First-principles data

| Formula | System | Functional | Remark | E − E(AbA BcA) [meV per unit cell] | Spacing of the atomic planes bounding the van der Waals gap [Å] |
|---|---|---|---|---|---|
| a bilayer of PtSSe (Se-Pt-S from the bottom) on H-MoTe2 in AbA CaB stacking | sites lettered from the bottom, anions in capitals, strained to a common lattice | rev-vdW-DF2 | not checked against measurements; sensitive to the choice of valence shells | 2.99 | 3.220 |